DFT results

At the r²SCAN+rVV10 level, the reaction Si-CH3 + H2S → Si-SH + CH4 of one molecule with one Si-CH3 bond in non-crystalline SiC hydrogenated to 42 at.% H (cell formula Si40C44H60) (at one 1.85 Å bond picked for a low transition state, with the attacked Si bonded to 4 C, and the leaving C to 3 H and 1 Si at angles of 105°, 111° and 116° to the bond, at the transition state) (remark: the glass is a bond-switching model) shows a partial-Hessian imaginary frequency (remaining host atoms fixed) of 217 cm⁻¹, a distance between the attacked Si and the leaving C of 2.20 Å, a distance of the molecule's sulfur atom from the attacked silicon atom of 2.99 Å, a distance between the S of the molecule and the transferred H of 2.15 Å and a C···H distance (leaving atom to transferred atom) of 1.20 Å.

At the r²SCAN+rVV10 level, the reaction B-N + CH3OH → B-OCH3 + H-N of one molecule with one B-N bond in amorphous SiBCN (hydrogen content 8 at.%, cell composition Si28B24N54C8H10) (at one 1.45 Å bond picked for a low transition state, with the attacked B bonded to 3 N, and the leaving N to 1 H and 2 B at angles of 104° and 118° to the bond, at the transition state) (remark: the glass is a bond-switching model; the attacked bond doesn't fully break) shows a partial-Hessian imaginary frequency (remaining host atoms fixed) of 410 cm⁻¹, a distance between the attacked B and the leaving N of 1.50 Å, a distance of the molecule's oxygen atom from the attacked boron atom of 1.61 Å, a distance between the O of the molecule and the transferred H of 1.15 Å and a N···H distance (leaving atom to transferred atom) of 2.17 Å.